{"formula": "GeSi2", "sg": "Imma", "case": "(010) surface, 11.7 Å film, hydrogen-capped", "xc": "HSE06@PBE", "electron affinity [eV]": 3.32}